{"compound": "Ti4CN3", "space_group": "C2/m, No. 12", "method": "r2SCAN", "density of states within about 0.2 eV of the Fermi level [states/eV per atom]": 0.353}
{"compound": "1T-lithium titanium disulfide(10-10) surface", "space_group": "P-3m1, No. 164", "system": "film 8.8 angstroms in thickness", "method": "PBEsol", "density of states within about 0.2 eV of the Fermi level [states/eV per atom]": 0.440}
{"compound": "ordered Zr0.5Ti0.5N(11-20) surface", "space_group": "P-6m2, No. 187", "system": "film 7.6 angstroms in thickness", "method": "vdW-DF-cx", "density of states within about 0.2 eV of the Fermi level [states/eV per atom]": 0.549}
{"compound": "AlB2-type niobium diboride(10-11) surface", "system": "film 4.2 angstroms in thickness", "method": "PBEsol", "density of states within about 0.2 eV of the Fermi level [states/eV per atom]": 0.279}
{"compound": "PdCo2Si6(10-10) surface", "space_group": "P-3m1, No. 164", "system": "film 9.8 angstroms in thickness", "method": "PBEsol", "remark": "doubtful", "density of states within about 0.2 eV of the Fermi level [states/eV per atom]": 0.437}
{"compound": "petříčekite (copper diselenide)", "system": "(010)-oriented surface, film 15.3 angstroms in thickness", "method": "PBE", "density of states within about 0.2 eV of the Fermi level [states/eV per atom]": 0.523}
{"compound": "LaAuSb2", "space_group": "P4/nmm, No. 129", "method": "PBEsol", "density of states within about 0.2 eV of the Fermi level [states/eV per atom]": 0.287}
{"compound": "Sn4Ge3(001) surface", "space_group": "C2/m, No. 12", "system": "film 12.3 angstroms in thickness", "method": "PBE", "density of states within about 0.2 eV of the Fermi level [states/eV per atom]": 0.436}
{"compound": "CoNi2", "space_group": "P-3m1, No. 164", "method": "PBEsol", "density of states within about 0.2 eV of the Fermi level [states/eV per atom]": 1.185, "mean Fermi velocity [10⁵ m/s]": 3.086, "spin polarisation near the Fermi level [%]": -73.54, "largest spin moment on one atom [μB]": 1.667}
{"compound": "CoCu2", "space_group": "P-3m1", "system": "(11-20) surface, 3.7 Å film", "method": "PBEsol", "density of states within about 0.2 eV of the Fermi level [states/eV per atom]": 0.910, "spin polarisation near the Fermi level [%]": -65.51, "largest spin moment on one atom [μB]": 1.876}
{"compound": "aluminium", "space_group": "Fm-3m, No. 225", "method": "SCAN", "density of states within about 0.2 eV of the Fermi level [states/eV per atom]": 0.372, "mean Fermi velocity [10⁵ m/s]": 15.19}
{"compound": "Cu3Sn(0001) surface", "space_group": "P63/mmc, No. 194", "system": "film 4.2 angstroms in thickness", "method": "BLYP", "density of states within about 0.2 eV of the Fermi level [states/eV per atom]": 0.467}
{"compound": "delta′-Ti2N", "space_group": "I41/amd", "system": "(001) surface, 8.9 Å film", "method": "PBE", "density of states within about 0.2 eV of the Fermi level [states/eV per atom]": 0.590}
{"compound": "BiSb3", "space_group": "R3m, No. 160", "method": "PBEsol", "remark": "doubtful", "density of states within about 0.2 eV of the Fermi level [states/eV per atom]": 0.066}
{"compound": "MnP-type palladium monosilicide(010) surface", "space_group": "Pnma, No. 62", "system": "film 5.2 angstroms in thickness", "method": "PBEsol", "density of states within about 0.2 eV of the Fermi level [states/eV per atom]": 0.384}
{"compound": "GeBi2I2", "space_group": "R-3m", "system": "sheet, 2 layers", "method": "PBE+D3(BJ)", "remark": "doubtful", "density of states within about 0.2 eV of the Fermi level [states/eV per atom]": 0.032}